Calculated properties

We ran r2SCAN-D4//ωB97X-D3(BJ) on the reactant complex of the gas-phase protolysis NbBr5 + CH3OH → Nb(CH3O)Br4 + HBr (singlet) (remark: not checked against measurements) and found that its relative enthalpy ΔH at 298 K (isolated reactants taken as zero) is -71.5 kJ mol⁻¹.

We ran B2GP-PLYP-D3(BJ)//ωB97X-D3(BJ) on the reaction SO$_2$Br$_2$(g) + e⁻ → SOBr$_2$(g) + O⁻(g) (remark: not checked against measurements) and found that its thermochemical threshold at 0 K is 2.48 eV.

When the reaction [C2F3O2]* + HfCl4 → Cl* + [C2F3O2]HfCl3* at a full inhibitor layer of CF3COOH (bound by CF3COOH + OH* → C2O2F3* + H2O; 4.2 per nm²), less one molecule per cell, on amorphous HfO2 with 6.7 OH per nm² (1.19 nm² cell) is calculated with ωB97M-V//r2SCAN+rVV10 (remark: not checked against measurements; one patch of a glass that a learned potential made), the energy of the adsorbed products relative to the separated reactants is -0.62 eV.

We ran LC-ωPBE-D3(BJ)/SMD//B3LYP-D4 on Si-Si bond oxidation by peracetic acid in water (Si cluster model Si(SiH$_3$)$_2$(OH)-SiH$_3$) (3 further explicit waters, etchant at 1 mol/L, multistep oxidation) (remark: this method missed its lab check) and found that its Δ‡G at 25 °C (greatest increase from the reactants or any preceding local minimum) is 104.7 kJ mol⁻¹ and its lg(k/s⁻¹) per bond from Eyring theory at 25 °C and c(etchant) = 1 mol/L is -5.6.

We ran one-shot HSE06 on r2SCAN+rVV10 orbitals and geometries on a substrate-free Hf$_{0.5}$Zr$_{0.5}$O$_2$ film with a thickness of 6 cation layers, cut parallel to the (010) plane of the polar Pca21 crystal (polar axis c, Hf and Zr in alternate planes, with 2 × (O replaced by NH) on each face per 27 Å² cell) (remark: not checked against measurements) and found that its surface formation energy (mean of both faces, relative to the crystal and free NH3 and H2O at 0 K) is 2.8 J/m², its ΔE vs. bulk m-phase (P21/c) and free NH$_3$ and H$_2$O at 0 K is 848.2 meV per cation, its parent-crystal ΔE vs. bulk monoclinic (P21/c) is 66.1 meV per cation and its total-energy change per substitution of NH for O on the bare film, with uptake of NH$_3$ and release of H$_2$O (negative when energetically favoured) is 0.827 eV.

When O-site S (S$_{O}$) in monoclinic ZrO$_2$ in P2$_1$/c, No. 14 (on the O site with 3 Zr neighbours at a mean 2.09 Å, net spin 0 μB at charge +6 and 1 μB at charge +5, in a metastable form at charge +5) is calculated with r²SCAN (remark: it has rearranged away from the named sites; one charge is never the lowest (negative U); an unsure charge correction; the host also self-traps holes; such energies were too low in their lab check), the classical (Franck-Condon) emission energy for radiative hole capture at charge +5 is 2.42 eV.

When a two-atom system of uncharged Rb and Lu in free space (lowest electronic state found, relative to the separate atoms) is calculated with scalar-relativistic LDA (remark: not checked against measurements), the interaction energy at a separation of 1.4 Å is 42.75 eV, the interaction energy at a separation of 1.5 Å is 29.66 eV, the interaction energy at a separation of 1.6 Å is 20.72 eV, the interaction energy at a separation of 1.8 Å is 10.22 eV, the interaction energy at a separation of 2 Å is 5.104 eV and the interaction energy at a separation of 2.2 Å is 2.562 eV.

When an O atom (bonded to 2 In and 1 Ga; 3.45 Å from the defect) at interstitial H (charge +1; as a hydroxyl; nearest metals Ga at 2.5 Å, In at 2.7 Å, Ga at 2.9 Å, Ga at 3.2 Å and In at 3.2 Å) in indium gallium oxide (amorphous, 3 In per 1 Ga) is calculated with HSE06 on r2SCAN geometries (remark: such values missed their lab check; a learned potential made the glass), the C_Q (e²qQ/h) of ¹⁷O is 6.08 MHz.

When Pt substituting for Pd in freestanding pentagonal-structured monolayer PdS$_2$ is calculated with r2SCAN+rVV10 (remark: not checked against measurements), the formation energy when neutral (from fcc Pt and fcc Pd) is -0.12 eV.

When single Ta atom on unsupported 1H-phase WS$_2$ monolayer with one substitutional O at an upper-face S site (where it lands from above) is calculated with r2SCAN+rVV10 (remark: this method missed its lab check), the height above the mid-plane of the sheet is 2.18 angstrom.

We ran transition-state theory on rev-vdW-DF2//r2SCAN+rVV10 on the reaction Mo(cht)(CO)3 → Mo(cht)(CO)2* + CO (Mo(cht)(CO)3 = tricarbonyl(cycloheptatriene)molybdenum) at a full inhibitor layer of butylphosphonic acid (bound by BuPO3H2 + OH* → PC4H10O3* + H2O; 3.4 per nm²), less one molecule per cell, on amorphous SiO2 with 4.1 OH per nm² (1.45 nm² cell, gas at 10 Pa) (remark: not checked against measurements; a spectator ligand has slipped on or left its metal; from a constrained structure, not a true saddle; one patch of a glass that a learned potential made; the slab has a lower form; with estimated vibrations) and found that its log10 of the net rate per site in s⁻¹ at 150 °C, for this reaction in the absence of competing ones is -22.1, its log10 of the net rate per site in s⁻¹ at 250 °C, for this reaction in the absence of competing ones is -18.1 and its log10 of the net rate per site in s⁻¹ at 350 °C, for this reaction in the absence of competing ones is -15.4.

We ran r2SCAN+rVV10 on the reaction SiH2Cl2(g) → SiHCl2* + H* (dissociative adsorption) at the two atoms of the upper terrace's last dimer (bare Si and bare Si) on clean vicinal Si(001)-2×1 with rebonded SB steps (4.73 nm² cell) (remark: the steps were kept buckled, though a level form with spins is lower in some methods) and found that its transition-state interatomic distance of the Si–Si bond made in the reaction is 2.95 angstrom, its R(H-Si) in the transition-state geometry, new bond is 1.69 angstrom, its R(Si-H) in the transition-state geometry, bond broken is 1.60 angstrom and its lower bound on ν‡ (imaginary mode, absolute value) is 94 cm^-1.

When H_i in a-In-Ga-Zn-O (In:Ga:Zn = 5:1:3) is calculated with HSE (remark: a learned potential made the glass; not checked against measurements; the RPA puts such levels lower in energy; some of its traps are shallow in r2SCAN, and may ionise in a larger cell), the σ[ε(+1/-1)], site-to-site is 0.19 eV and the standard deviation among sites of the charge-state transition level (+1/-1), after any energetically downhill hop in either charge state is 0.21 eV.

When the surface reaction Al(CH$_3$)(ads) + H(ads) → Al(ads) + CH$_4$(ads) on Mo(111) is calculated with r2SCAN+rVV10//rev-vdW-DF2 (remark: the same calculation in rev-vdW-DF2 missed its lab check), the activation barrier with respect to the separately adsorbed reactants is 0.94 eV.

We ran transition-state theory with Eckart tunneling on PBE0-D3(BJ)//ωB97X-D3(BJ) on the gas-phase reaction Hf(CH3)2Cp2 + Si(NH2)4 → Hf(NHSi(NH2)3)(CH3)2Cp + CpH (second reactant: a molecular model of an amino group; surface modeled: silicon nitride) (remark: not checked against measurements; another of the model's groups binds in the highest saddle, which may lie too low) and found that its common logarithm of the high-pressure limiting rate coefficient in cm³ molecule⁻¹ s⁻¹ at 100 °C is -26.9, its common logarithm of the high-pressure limiting rate coefficient in cm³ molecule⁻¹ s⁻¹ at 200 °C is -24.8, its common logarithm of the high-pressure limiting rate coefficient in cm³ molecule⁻¹ s⁻¹ at 300 °C is -23.3 and its common logarithm of the high-pressure limiting rate coefficient in cm³ molecule⁻¹ s⁻¹ at 400 °C is -22.2.

When a freestanding 0.85 nm thick membrane with (001) surface orientation, made of TiSi$_2$ in Fddd, No. 70 (with a the shortest axis and c the longest, 4 atomic layers) is calculated with r²SCAN (remark: not checked against measurements), the energy per atom relative to the bulk crystal at 0 K is 0.416 eV/atom and the (E − E$_{bulk}$)/A at 0 K (A the nominal surface area) is 2.03 J/m².

When the H interstitial (H$_{i}$) in zinc blende ZnSe in F-43m, No. 216 (charge +1, C3v symmetry, local vibrational mode: the highest of 2, mainly a stretch of Se-H) is calculated with r²SCAN, the H→D isotope shift of the defect's harmonic vibrational frequency is -668.6 cm^-1 and the H/D wavenumber ratio in the harmonic approximation on deuteration of the defect is 1.406.

When migration of the Ni interstitial in WC in P-6m2, No. 187 is calculated with r²SCAN (remark: not checked against measurements), the migration energy in the (001) plane is 4.01 eV, the upper-bound activation energy for migration in three dimensions is 5.44 eV and the dissolution energy of Ni at the rate-limiting saddle point (reference: bulk nickel) is 9.46 eV.

We ran HSE on a Ga atom (bonded to 4 N at 1.92 to 1.95 Å; 3.8 Å from the defect's centre; 4.2 Å into the GaN from the interface at the N face (000-1) of GaN) at interstitial H (charge -1; 5.5 Å into the GaN from the interface at the Ga face (0001) of GaN) in a stack of Al$_{0.25}$Ga$_{0.75}$N/GaN(0001) with the Al$_{0.25}$Ga$_{0.75}$N coherently strained to the substrate (remark: one small model of the interface; the alloy is an ordered stand-in) and found that its gallium partial atomic charge (IAO scheme, ground state) is 0.85 e.

We ran r2SCAN+rVV10 with HSE06 band edges on the Cu interstitial (Cu$_{i}$) in 2H-WSe$_2$ in P6$_3$/mmc, No. 194 (in the growth that favours it most, with chemical potentials relative to the elements of 0 eV for Cu) (remark: a lower state may be missing; the defect may not keep this charge in a larger cell; not checked against measurements) and found that its defect formation energy of the -1 charge state for E$_F$ at the valence band edge is 3.85 eV.

When CH$_3$NCH/Ru(0001) is calculated with r2SCAN+rVV10//rev-vdW-DF2 (remark: the same calculation in rev-vdW-DF2 missed its lab check), the ΔE$_{form}$ with CH$_4$, NH$_3$ and H$_2$ gases as the energy reference is 1.43 eV.

We ran RPBE//rev-vdW-DF2 on the reaction CCH2CH2C* + O* → CCH2CHC* + OH* on Ir(111) and found that its activation barrier with respect to the separately adsorbed reactants is 1.80 eV.

When the gas-phase reaction As(OEt)3 + NH3 → As(NH2)(OEt)2 + EtOH is calculated with transition-state theory on r2SCAN-D4//PBE0-D3(BJ) (remark: not checked against measurements; the barrier from the reactants' complex may be much higher), the log10 k$_{eff}$ (s⁻¹) per molecule at 100 Pa co-reactant pressure and 200 °C is -6.9, the log10 k$_{eff}$ (s⁻¹) per molecule at 100 Pa co-reactant pressure and 300 °C is -5.4 and the log10 k$_{eff}$ (s⁻¹) per molecule at 100 Pa co-reactant pressure and 400 °C is -4.3.

When interstitial Ti in In4AsP3 in P-43m (an ordered alloy) is calculated with r2SCAN+rVV10, the shortest Ti–P bond length, q = +4 is 2.42 angstrom, the shortest Ti–P bond length, q = +3 is 2.46 angstrom, the shortest Ti–P bond length, q = +2 is 2.49 angstrom and the shortest Ti–In bond length, q = +1 is 2.83 angstrom.